ScIn3S6 (R-3)
functional: DFT-PBEsol
relative energy E_rel (reference: R3 ordering): -10.13 meV per atom

HfTiSnS6 (R-3), R-3 order with 0% unlike pairs
functional: HSE06+D3
relative energy E_rel (reference: R3 ordering): 5.200 meV per atom

FeSnPb2O6 (R-3), R-3 order with 0% unlike pairs
functional: rVV10
remark: doubtful
relative energy E_rel (reference: R3 ordering): 4.250 meV per atom

ordered Si0.5Ge0.5SbSe3 (R-3), R-3 order with 0% unlike pairs
functional: HSE06+D3
relative energy E_rel (reference: R3 ordering): 1.799 meV per atom

As3SeS2Cl3 (P1), P1 order with 53% unlike pairs
functional: rev-vdW-DF2
remark: doubtful: it includes the strain energy of another functional's geometry
relative energy E_rel (reference: R3 ordering): 13.04 meV per atom

ZrTiSnS6 (R-3), R-3 order with 0% unlike pairs
functional: rev-vdW-DF2
relative energy E_rel (reference: R3 ordering): -7.577 meV per atom

VHfTaS6 (R-3), R-3 order with 0% unlike pairs
functional: SevenNet-0 (machine-learned potential)
remark: doubtful: it includes the strain energy of another functional's geometry
relative energy E_rel (reference: R3 ordering): 14.18 meV per atom

Ge2AlTaO6 (R-3), R-3 order with 0% unlike pairs
functional: GAM
remark: doubtful: it includes the strain energy of another functional's geometry
relative energy E_rel (reference: R3 ordering): 160.1 meV per atom

Ca2NiPdO6 (R-3), R-3 order with 0% unlike pairs
functional: PET-MAD-S 1.6 (machine-learned potential)
relative energy E_rel (reference: R3 ordering): 13.97 meV per atom

ordered CdSi0.5Ge0.5O3 (R-3), R-3 order with 0% unlike pairs
functional: vdW-DF3-opt2
remark: doubtful: it includes the strain energy of another functional's geometry
relative energy E_rel (reference: R3 ordering): 11.52 meV per atom